Simulation summary

CdHg3Br8 [P-42m, tetragonal] was studied in PBEsol+D3(BJ), where its CBM effective mass equals 0.29 m_0.
Within DFT (PBE), Al6AsP2Sb3 [Cm, monoclinic] (under uniaxial strain of -0.8% in the [001] direction) is found to have a CBM effective mass of 0.13 m_0.